Simulation summary

Calculations on Mg2MnCdS2Te2 in Cm with DFT (r2SCAN) yield an average volume per atom of 27.9 Å³ per atom.

With HISS, we obtain for the (010) surface of Y3RhNi in P21/m (3.9 Å film) a calculated Eg of 0.00 eV.

With r2SCAN+SOC, we obtain for HgIr₂La₂Rh in No. 12 a N(E) within ~0.4 eV of EF of 0.677 states/eV per atom.

Calculations on CMoW in No. 164 with hybrid DFT (HSE06) yield a N(E) within ~0.4 eV of EF of 0.396 states/eV per atom.